The complex formed by an As atom occupying a N lattice site and a Mn atom occupying a Ga lattice site in wurtzite gallium mononitride (#186) (charge -1, spin 5/2, about C3v symmetry, nucleus: Ga with 4 N at 1.95 to 1.96 Å, 4.64 Å from the atom with the most spin) was studied in r²SCAN on HSE06 geometries (remark: the isotropic part lacks core polarization; in a test radical the isotropic part was over 25% off the all-electron value), where its A<sub>iso</sub>(⁶⁹Ga) equals 24.9 MHz and its Ga-69 dipolar hyperfine constant A<sub>dip</sub> (A∥ = A<sub>iso</sub> + 2A_dip) equals 1.06 MHz.
Within DD-PBE0 on HSE06 geometries, the complex formed by a Ga atom occupying an Al lattice site and the Cu interstitial in corundum (aluminum(III) oxide) (charge 0, spin 1/2, about C3 symmetry, nucleus: Ga with 3 O at 1.91 to 1.92 Å and 1 Cu at 2.10 Å, part of the defect and with the most spin) (remark: this charge is never the stable one; the isotropic part lacks core polarization) is found to have an A<sub>iso</sub>(⁶⁹Ga) of 6006 MHz and a Ga-69 dipolar hyperfine constant A<sub>dip</sub> (A∥ = A<sub>iso</sub> + 2A_dip) of 55.1 MHz.
Within r²SCAN on HSE06 geometries, the complex formed by a N atom occupying an As lattice site and a Si atom occupying a Ga lattice site in cubic gallium monoarsenide (charge 0, spin 1/2, about Cs symmetry, nucleus: Ga with 4 As at 2.45 to 2.48 Å, 6.7 Å from the atom with the most spin, mean of 2 alike) (remark: this charge is never the stable one; probably depends on the cell's size; rough, as it's sensitive to the k-mesh; the isotropic part lacks core polarization; in a test radical the isotropic part was over 25% off the all-electron value) is found to have an A<sub>iso</sub>(⁶⁹Ga) of 107 MHz and a Ga-69 dipolar hyperfine constant A<sub>dip</sub> (A∥ = A<sub>iso</sub> + 2A_dip) of 1.89 MHz.
Within r²SCAN on HSE06 geometries, a Li atom occupying a Ga lattice site in monoclinic gallium sesquioxide (charge +1, spin 3/2, on the Ga site with 4 O at a mean 1.84 Å, about Cs symmetry, nucleus: Ga with 4 O at 1.83 to 1.86 Å, 5.33 Å from the atom with the most spin) (remark: the ground state is unsure; the isotropic part lacks core polarization; in a test radical the isotropic part was over 25% off the all-electron value) is found to have an A<sub>iso</sub>(⁶⁹Ga) of -16.8 MHz and a Ga-69 dipolar hyperfine constant A<sub>dip</sub> (A∥ = A<sub>iso</sub> + 2A_dip) of 0.41 MHz.
Within PBEsol on HSE06 geometries, the complex formed by a Te atom occupying a P lattice site and the H interstitial in zinc-blende gallium monophosphide (#216) (charge +1, spin 1/2, about Cs symmetry, nucleus: Ga with 3 P at 2.32 to 2.36 Å, 1 H at 2.61 Å and 1 Te at 2.66 Å, 3.69 Å from the atom with the most spin) (remark: this charge is never the stable one; the isotropic part lacks core polarization) is found to have an A<sub>iso</sub>(⁶⁹Ga) of 307 MHz and a Ga-69 dipolar hyperfine constant A<sub>dip</sub> (A∥ = A<sub>iso</sub> + 2A_dip) of 9.37 MHz.